DFT results

At the HSE06 hybrid DFT level, zinc-site copper in ordered Mg0.25Cd0.25Zn0.5S (I-42m, tetragonal) (site fraction 1/8) (remark: doubtful: it includes the strain energy of another functional's geometry) shows an energy of substitution of 2.4 eV.

According to DFT (PBEsol), indium-site zirconium in chalcopyrite copper indium telluride (site fraction 1/10) has an energy of substitution of 0.1 eV.

At the DFT-LDA level, the (10-11) surface of Ti6Ni7 (R-3m) (12.1 Å film) (remark: doubtful: it includes the strain energy of another functional's geometry) shows a surface energy γ of 2.7 J m-2.

According to MS1, Ba4PdSeI2 (P2/m) has an average DOS within approximately ±0.4 eV of the Fermi level of 0.675 states/eV per atom.

According to DFT (PBEsol), the (10-10) surface plane of V2WB6 (P6/mmm, hexagonal) (18.1 Å thick film) has a surface energy γ of 2.9 J m-2.

At the r2SCAN meta-GGA level, the (0001) surface plane of IrCu2 (P-3m1, trigonal) (18.8 Å thick film) shows a surface energy γ of 1.9 J m-2.

At the r²SCAN+SOC level, a neutral In vacancy in Ba3In3Ga2 (P63/mmc) (32-atom cell) shows an average DOS within approximately ±0.4 eV of the Fermi level of 0.503 states/eV per atom.

At the MGGAC level, the (010) surface plane of ordered In0.5Ga0.5As (Pmc2_1, orthorhombic) (21.6 Å thick film) shows a conduction band minimum below the vacuum level of 3.9 eV.

At the r2SCAN meta-GGA level, HfNb2WC4 (Cm, monoclinic) shows an average distance from Nb to its 6 nearest neighbors of 2.244 Å.

At the DFT-LDA level, boron-site aluminum in LaBS3 (C2/m, monoclinic) (site fraction 1/8) (remark: doubtful: it includes the strain energy of another functional's geometry) shows an energy of substitution of -1.0 eV.

At the DFT (PBEsol) level, La5Ni2Al (Fmmm) shows an average DOS within approximately ±0.4 eV of the Fermi level of 1.148 states/eV per atom.

At the PET-MAD-S 1.6 (machine-learned potential) level, FrSeO2F (P2_1/m, monoclinic) (remark: doubtful: it relaxed to a cell whose proportions differ from the given one's by over 8%) shows a polycrystalline shear modulus in the Voigt-Reuss-Hill approximation of 8.59 GPa, a Hill Young's modulus EH of 22.12 GPa, a Poisson's ratio (Hill) of 0.288, a polycrystalline P-wave velocity of 2.450 km/s, a transverse sound velocity vt of the polycrystalline aggregate of 1.336 km/s and a Debye temperature ΘD from the average sound velocity of 153.0 K.

At the r²SCAN+SOC level, the (100) surface plane of SrRhGa3 (I4mm, tetragonal) (13.0 Å thick film) (remark: doubtful: it includes the strain energy of another functional's geometry) shows a surface energy γ of 1.0 J m-2.

At the r2SCAN meta-GGA level, the (100) surface plane of BaMn2Ge2 (I4/mmm, tetragonal) (8.1 Å thick film) shows a net magnetic moment μ of 1.0 μ_B/atom.

According to r2SCAN meta-GGA, Pd5Au4Ag2 (P-1, triclinic) has an average volume per atom of 16 Å³ per atom.

At the vdW-DF-cx level, a neutral calcium vacancy in CaIr2SiGe (I4mm, tetragonal) (25-atom cell, chemical potentials of the pure elements) (remark: doubtful: it includes the strain energy of another functional's geometry) shows an E_f of 4.1 eV.